Calculated properties

Q: What does transition-state theory on rev-vdW-DF2//r2SCAN+rVV10 give for the reaction O-H* + RuCpEt(CO)2 → O-Ru(C5H5)(CO)2* + C2H6 (RuCpEt(CO)2 = dicarbonyl(cyclopentadienyl)(ethyl)ruthenium) at a full inhibitor layer of bis(dimethylamino)dimethylsilane (bound by SiMe2(NMe2)2 + H* → SiC4H12N* + C2H7N; 2.1 per nm²), less one molecule per cell, on a-SiO2 (4.1 OH/nm²) (1.45 nm² supercell, gas pressure 10 Pa) (remark: not checked against measurements; one patch of a glass that a learned potential made; the reference layer relaxed to a lower form; the slab has a lower form; with estimated vibrations)?
A: The Arrhenius parameter Ea for the rate constant from the adsorbed state at 250 °C is 1.82 eV, the log10(k/s⁻¹) from the adsorbed state at 250 °C is -4.7, the base-10 logarithm of the reverse rate coefficient in s⁻¹ at 250 °C is -4.2, the kB T² d ln k_des/dT for the gaseous product at 250 °C is 0.12 eV, the base-10 logarithm of the product desorption rate constant in s⁻¹ at 250 °C is 12.8 and the log10 of the reaction probability at 250 °C is -16.8.

Task: estimate the transition-state theory on optB88-vdW//r2SCAN+rVV10 result for the reaction C6H5* + H2O → C6H6 + OH* at a full inhibitor layer of C6H6 (bound by C6H6 → C6H5* + ½ H2; 2.7 per nm²) on bare (110) face of tungsten (1.48 nm² supercell, gas pressure 10 Pa) (remark: r2SCAN+rVV10 missed its lab check on layers' densities and losses; includes a rearrangement of the surface).
Answer: Arrhenius parameter Ea for the rate constant from the adsorbed state at 250 °C 0.02 eV and log10(k/s⁻¹) from the adsorbed state at 250 °C 12.6

Q: What does transition-state theory on r2SCAN+rVV10 give for the reaction CoCp2 → C10H9Co* + H* (by C-H scission; CoCp2 = bis(cyclopentadienyl)cobalt) at a full inhibitor layer of butanethiol (bound by BuSH → C4H9S* + ½ H2; 5.7 per nm²), less one molecule per cell, on bare (0001) face of ruthenium (1.57 nm² supercell, gas pressure 10 Pa) (remark: not checked against measurements; the inhibitors move aside, over an unknown barrier; with estimated vibrations)?
A: The Arrhenius parameter Ea for the rate constant from the adsorbed state at 250 °C is 0.71 eV, the log10 of the forward prefactor in s⁻¹ at 250 °C, with the adsorbed state as the initial state is 11.7, the log10(k/s⁻¹) from the adsorbed state at 250 °C is 4.9, the base-10 logarithm of the reverse rate coefficient in s⁻¹ at 250 °C is 6.0 and the log10 of the reaction probability at 250 °C is -7.5.

Task: estimate the transition-state theory on ωB97M-V//r2SCAN+rVV10 result for the reaction HfCl4 → HfCl3* + Cl* at a full inhibitor layer of 1,2,4-triazole (bound by triazole + OH* → C2H2N3* + H2O; 4.2 per nm²), less one molecule per cell, on a-HfO2 (6.7 OH/nm²) (1.19 nm² supercell, gas pressure 10 Pa) (remark: not checked against measurements; an unconfirmed saddle; one patch of a glass that a learned potential made; with estimated vibrations).
Answer: Arrhenius parameter Ea for the rate constant from the adsorbed state at 250 °C 1.07 eV, log10(k/s⁻¹) from the adsorbed state at 250 °C 2.4, base-10 logarithm of the reverse rate coefficient in s⁻¹ at 250 °C 1.3 and lg(rf / s⁻¹) per site, reverse reaction excluded, T = 250 °C 2.4

Task: estimate the transition-state theory on r2SCAN+rVV10 result for the reaction [C4H9S]* + HfCp(OMe)3 → OMe* + [C4H9S]Hf(C5H5)(OMe)2 (HfCp(OMe)3 = (cyclopentadienyl)trimethoxohafnium) at a full inhibitor layer of butanethiol (bound by BuSH → C4H9S* + ½ H2; 6.1 per nm²) on bare (111) face of copper (1.48 nm² supercell, gas pressure 10 Pa) (remark: not checked against measurements; a surface atom is drawn up, over an unknown barrier; an inhibitor lifts off the surface, over an unknown barrier; from a constrained structure, not a true saddle; with estimated vibrations).
Answer: Arrhenius parameter Ea for the rate constant from the adsorbed state at 250 °C 3.98 eV, log10 of the forward prefactor in s⁻¹ at 250 °C, with the adsorbed state as the initial state 10.5, log10(k/s⁻¹) from the adsorbed state at 250 °C -27.9 and log10 of the reaction probability at 250 °C -43.2

Task: estimate the transition-state theory on rev-vdW-DF2//r2SCAN+rVV10 result for the reaction MoO2Cl2 → MoO2Cl* + Cl* at a full inhibitor layer of hexafluoroacetylacetone (enol) (bound by Hhfac → C5HO2F6* + ½ H2; 2.8 per nm²) on clean (100)-oriented TiN surface (1.78 nm² supercell, gas pressure 10 Pa) (remark: not checked against measurements; from a constrained structure, not a true saddle; its electronic state is in doubt; the top may be a constrained point on the way into the layer; with estimated vibrations).
Answer: Arrhenius parameter Ea for the rate constant from the adsorbed state at 400 °C 1.35 eV, log10(k/s⁻¹) from the adsorbed state at 400 °C 0.4, base-10 logarithm of the reverse rate coefficient in s⁻¹ at 400 °C 8.7 and lg(rf / s⁻¹) per site, reverse reaction excluded, T = 400 °C -10.8